amorphous In-Ga-Zn oxide (In:Ga:Zn = 2:1:1), O atom (bonded to 2 In, 1 Ga and 1 Zn; 2.74 Å from the defect) at an O vacancy holding one H (charge +1; as H on metal; the missing O was bonded to 1 In and 2 Ga; nearest metals Ga at 1.7 Å, Ga at 2.2 Å, In at 2.3 Å, In at 3.0 Å and Zn at 3.4 Å) by HSE06 on r2SCAN geometries (remark: such values missed their lab check; a learned potential made the glass) => C_Q(¹⁷O) -2.01 MHz
amorphous In-Ga-Zn oxide (In:Ga:Zn = 2:1:3), O atom (bonded to 2 In and 2 Zn; 3.28 Å from the defect) at an O vacancy holding two H (charge +2; as one H on metal and a hydroxyl; the missing O was bonded to 3 In and 1 Zn; nearest metals In at 2.1 Å, In at 2.1 Å, Zn at 2.5 Å, In at 2.6 Å and Zn at 3.2 Å) by DFT-r2SCAN (remark: such values missed their lab check; a learned potential made the glass) => C_Q(¹⁷O) -3.31 MHz, electric field gradient asymmetry parameter 0.68
amorphous InGaZnO₄ capped with amorphous Al₂O₃, In atom (bonded to 4 O at 2.03 to 2.11 Å and 1 F at 2.28 Å; bonded to the added F; 1.3 Å into the amorphous InGaZnO4 from the interface) at an O vacancy with added H and F (charge +2; 0.1 Å into the amorphous Al2O3 from the interface) in a stack by PBEsol ΔSCF on HSE06 geometries (remark: atoms' shifts narrowly missed their lab check; one small model of the interface; includes a wider rearrangement of the stack) => EB(In 3d, with defect) − EB(In 3d, same atom without defect) 0.24 eV, In 3d chemical shift due to initial-state effects, relative to the same atom in the defect-free system 0.19 eV, final-state component of the In 3d CLS vs. the same atom in the defect-free cell 0.05 eV
calcium-doped zinc blende ZnS, 8.33 at.% on the cation sublattice, no applied stress, one SQS realization with cell contents Zn₄₄Ca₄S₄₈ by DFT-PBEsol (remark: not checked against measurements) => energy relative to the wurtzite phase -1.5 meV per formula unit